DFT results

1. cubic Ni4Mg3In5 [P-43m]: vdW-DF-cx formation energy -0.10 eV per atom
2. triclinic Na2CdSnSeS3 [P1]: r2SCAN+D3(BJ) (remark: doubtful: it includes the strain energy of another functional's geometry) formation energy -0.98 eV per atom
3. Y2O [P63mc]: r²SCAN formation energy -1.97 eV per atom
4. hexagonal CdLaSn [P63/mmc]: SevenNet-0 (machine-learned potential) formation energy -0.62 eV per atom
5. tetragonal Ni6GaAs [P4/mmm]: HSE06 (remark: doubtful: it includes the strain energy of another functional's geometry) formation energy -0.22 eV per atom
6. tetragonal Au2SbCuIn2 [P-4m2]: PBEsol formation energy -0.03 eV per atom
7. rhombohedral HfSH2 [R3m]: PBEsol formation energy -0.98 eV per atom
8. rhombohedral Al6GaSb3As4 [R3m]: PBEsol formation energy -0.24 eV per atom